DFT results

## molybdenite (MoS2) [P63/mmc, No. 194], P–Cl defect pair (PS–ClS), 2H polytype, at the measured lattice, charge 0, atom: Cl with 3 Mo at 2.46 Å, part of the defect
HSE06 ΔSCF on r²SCAN geometries results
remark: such values missed their lab check, which had only other elements
Cl 2p XPS chemical shift vs. Cl on the S site (q = +1): -0.43 eV

## monoclinic ZrO2 [P21/c], Cl on O's site next to La on Zr's site, charge 0, on the O site with 3 Zr at 2.05 to 2.16 Å, atom: Cl with 3 Zr at 2.46 to 3.00 Å, 10 O at 2.60 to 3.13 Å and 1 La at 2.80 Å, part of the defect
HSE06 ΔSCF on r²SCAN geometries results
remark: such values missed their lab check, which had only other elements
Cl 2p XPS chemical shift vs. Cl on the O site (q = +1): -0.30 eV